When La2FeCoSi2 (P-4m2) (-2.25% biaxial strain in the (001) plane) is calculated with PET-OMat-S (machine-learned potential), the energy relative to the unstrained cell is 8.416 meV/atom and the mean in-plane stress, positive in tension is -2.620 GPa.

When Mo2NbCN2 (Pm, #6) is calculated with LAK, the density of states within about 0.2 eV of the Fermi level is 0.378 states/eV per atom.

We ran GGA-PBE on TiSiO4 (F-43m, #216) and found that its mean electron effective mass is 3.86 electron masses.

We ran rSCAN on cubic SrHfO3 (Pm-3m, #221) (under 4 GPa) and found that its volume is 14 Å³ per atom.

We ran GGA-PBE on Ba3CdTa2O9 (P-3m1, #164) ((0001) biaxial strain, ε = +0.75%) (remark: doubtful) and found that its hole mass (harmonic mean over directions) is 1.380 m_e.

We ran rev-vdW-DF2 on BiFeO3 (P4mm) (+1.6% biaxial strain in the (001) plane) and found that its lattice constant a is 3.774 Å, its lattice constant c is 4.645 Å, its density is 7.851 g/cm³, its mean distance to the nearest neighbour is 2.000 Å, its shortest distance from O to its first shell of neighbours is 1.848 Å and its longest distance from O to its first shell of neighbours is 1.984 Å. Experimentally, unstrained BiFeO3 (rhombohedral R3c) has a density of 8.33 g/cm³ (powder, X-ray density, XRD Rietveld).

When WMoCo6 (P-6m2, #187) (under 15 GPa) is calculated with GGA-PBEsol, the density of states within about 0.2 eV of the Fermi level is 0.879 states/eV per atom, the spin polarisation near the Fermi level is 0.66 % and the largest spin moment on one atom is 0.222 μB.

We ran PBE+U on K2Ti3VO9 (C2/m) and found that its largest spin moment on one atom is 1.030 μB.